r2SCAN+rVV10 gives rhombohedral KSrBr3 (R-3) a volume of 38.2 Å³/atom.

at 0 K, r2SCAN gives tetragonal LuYO2Cl2 (P4mm) a largest clamped Pockels coefficient r of 0.17 pm/V, a clamped n³r in the best direction of 1.3 pm/V and a largest clamped n³r over the permittivity along the field of 0.12 pm/V.

r²SCAN predicts that rhombohedral RbTlSb2Te4 (R-3m) has an electronic permittivity of 17.32.

r²SCAN gives Ca2SbO3(OH)3 (Cm) a largest coupling of a longitudinal thickness vibration of 34.9 %, a largest longitudinal piezoelectric strain coefficient of 16.8 pC/N, a largest longitudinal piezoelectric stress coefficient of 2.07 C/m², a largest transverse coefficient e31,f of a clamped film of 0.22 C/m², a largest longitudinal piezoelectric voltage coefficient of 182.5 mV m/N and a largest harvesting figure e31,f²/ε of 0.7 GPa.

a constant relaxation time in PBEsol with spin-orbit coupling predicts that rock-salt LaP (temperature: 300, doping: 20) has a Seebeck coefficient with 10²⁰ electrons per cm³ at 300 K from the bands alone of -39 μV/K and a Seebeck coefficient with 10²⁰ holes per cm³ at 300 K from the bands alone of -4 μV/K.

r2SCAN+rVV10 gives CsLiBr2 (P4/nmm) a density of 3.85 g/cm³, an energy above competing phases of 1 meV/atom and a cohesive energy of 3.24 eV/atom.

r²SCAN gives trigonal Na2HfF6 (P-31m) (remark: without LO-TO splitting) a top optical phonon of 589 cm-1.

r²SCAN gives monoclinic CrMn2P12 (C2/c) an energy of formation of -0.27 eV/atom.

r2SCAN+rVV10 predicts that orthorhombic La4Bi2S9 (Pnma) has a calculated band gap of 1.26 eV.

r2SCAN+rVV10 gives Cs2AgPdI5 (Amm2) a volume of 40.7 Å³/atom.

r²SCAN gives Sr2Mg3Ga5 (C222) a density of 4.31 g/cm³, an energy above competing phases of -5 meV/atom, a cohesive energy of 2.72 eV/atom and a states at Fermi level of 0.28 per eV per atom.

r²SCAN gives trigonal Al2UO6 (P-31m) a density of 6.87 g/cm³, an energy above competing phases of 14 meV/atom and a cohesive energy of 6.56 eV/atom.